Simulation summary

Zn4MgTe5 (space group P3m1, trigonal), gap: HSE06, wavelength: 589, thickness: 500 by an independent-particle absorption spectrum (r²SCAN, shifted to HSE06's gap) -> computed absorption onset offset E_onset − Eg 0.11 eV, RI at 589 nm 2.89, birefringence at a wavelength of 589 nm 0.026
TaCu3TeSe2S (space group Cm, monoclinic) by an independent-particle absorption spectrum (r²SCAN+rVV10, shifted to HSE06's gap) -> computed absorption onset offset E_onset − Eg 0.63 eV, birefringence at a wavelength of 589 nm 0.156, RI at 589 nm 3.01
ZnMg2S3 (space group Cc, monoclinic) by an independent-particle absorption spectrum (r²SCAN+rVV10, shifted to G0W0's gap) -> computed absorption onset offset E_onset − Eg 0.02 eV
Pb2OF2 (space group P4_2/nmc, tetragonal) by an independent-particle absorption spectrum (r²SCAN, shifted to HSE06's gap) -> computed absorption onset offset E_onset − Eg 0.25 eV, birefringence at a wavelength of 589 nm 0.023, RI at 589 nm 2.07
V6Cu11O26 (space group P-1, triclinic), gap: HSE06, wavelength: 589, thickness: 500 by an independent-particle absorption spectrum (r²SCAN+U, shifted to HSE06's gap) -> computed absorption onset offset E_onset − Eg 0.03 eV, RI at 589 nm 2.28, birefringence at a wavelength of 589 nm 0.148
V4Ti2O9 (space group P-3c1, trigonal), gap: HSE06, wavelength: 540, thickness: 500 by an independent-particle absorption spectrum (r²SCAN+U, shifted to HSE06's gap) -> computed absorption onset offset E_onset − Eg 0.01 eV, RI at 540 nm 2.75, birefringence at a wavelength of 540 nm 3.076
CdTl2GeTe4 (space group I-42m, tetragonal) by an independent-particle absorption spectrum (r²SCAN, shifted to HSE06's gap) -> computed absorption onset offset E_onset − Eg 0.44 eV, birefringence at a wavelength of 589 nm 0.531, RI at 589 nm 3.95
CsAs2Te4 (space group P1, triclinic) by an independent-particle absorption spectrum (r²SCAN+rVV10, shifted to HSE06's gap) -> computed absorption onset offset E_onset − Eg 0.33 eV, birefringence at a wavelength of 589 nm 0.679, RI at 589 nm 3.90
Sn2OF5 (space group C2/m, monoclinic) by an independent-particle absorption spectrum (r²SCAN, shifted to HSE06's gap) -> computed absorption onset offset E_onset − Eg 0.62 eV, birefringence at a wavelength of 589 nm 0.066, RI at 589 nm 1.71
Ba4Ag4Si2Te9 (space group Pbam) by an independent-particle absorption spectrum (r²SCAN+rVV10, shifted to HSE06's gap) -> computed absorption onset offset E_onset − Eg 0.66 eV, birefringence at a wavelength of 589 nm 0.149, RI at 589 nm 3.54
PbTiB2O6 (space group R-3, rhombohedral) by an independent-particle absorption spectrum (r²SCAN, shifted to HSE06's gap) -> computed absorption onset offset E_onset − Eg 0.19 eV, birefringence at a wavelength of 589 nm 0.076, RI at 589 nm 2.13
Y2BaO4 (space group Pnma, orthorhombic), gap: HSE06, wavelength: 589, thickness: 500 by an independent-particle absorption spectrum (r²SCAN, shifted to HSE06's gap) -> computed absorption onset offset E_onset − Eg 0.59 eV, RI at 589 nm 1.98, birefringence at a wavelength of 589 nm 0.025
Ga8SbAs7 (space group F-43m) by an independent-particle absorption spectrum (r²SCAN, shifted to G0W0's gap) -> computed absorption onset offset E_onset − Eg 0.06 eV, birefringence at a wavelength of 589 nm 0.000, RI at 589 nm 3.83
BeAl2SiN4 (space group Pc) by an independent-particle absorption spectrum (r²SCAN+rVV10, shifted to HSE06's gap) -> computed absorption onset offset E_onset − Eg 0.19 eV, birefringence at a wavelength of 589 nm 0.034, RI at 589 nm 2.03
AlGeO3 (space group P-31m, trigonal), gap: HSE06, wavelength: 171, thickness: 500 by an independent-particle absorption spectrum (r²SCAN, shifted to HSE06's gap) -> computed absorption onset offset E_onset − Eg 0.03 eV, RI at 171 nm 2.23, birefringence at a wavelength of 171 nm 0.725
wurtzite AlN by an independent-particle absorption spectrum (r²SCAN, shifted to HSE06's gap) -> computed absorption onset offset E_onset − Eg 0.07 eV, birefringence at a wavelength of 589 nm 0.040, RI at 589 nm 2.02 [experiment: refractive index 2.15 (at 413.3 nm)]